Calculated properties

## InGa2P2Sb (0 1 0) [Cm], 8.2 Å film
PBEsol results
electron affinity χ: 4.06 eV

## AlB3As4 (11-20) [R3m], 3.5 Å film
r²SCAN results
electron affinity χ: 3.98 eV

## KGdS2 (potassium gadolinium sulfide) [R-3m], (11-20) surface, 8.1 Å film
HSE06 results
electron affinity χ: 1.92 eV

## W2MoS4Te2, two-dimensional crystal
HSE06 results
remark: doubtful
electron affinity χ: 3.21 eV